Simulation summary

Task: estimate the detailed balance with unit sticking on r²SCAN+rVV10//rev-vdW-DF2 result for CH₃NH₂ adsorbed on RuAl(110) exposing both Al and Ru atoms (remark: the same calculation in rev-vdW-DF2 missed its lab check on binding energies; the slab's lower magnetic state isn't used).
Answer: base-10 logarithm of the desorption rate constant in s⁻¹ at 200 °C 3.1, base-10 logarithm of the desorption rate constant in s⁻¹ at 300 °C 5.4 and base-10 logarithm of the desorption rate constant in s⁻¹ at 400 °C 7.0

Q: What does detailed balance with unit sticking on rev-vdW-DF2 give for the cyclo-CH₂CH₂CH₂CHCH adsorption structure on Pt(111) (remark: this method missed its lab check on binding energies)?
A: The base-10 logarithm of the desorption rate constant in s⁻¹ at 200 °C is 0.6, the base-10 logarithm of the desorption rate constant in s⁻¹ at 300 °C is 3.6 and the base-10 logarithm of the desorption rate constant in s⁻¹ at 400 °C is 5.7.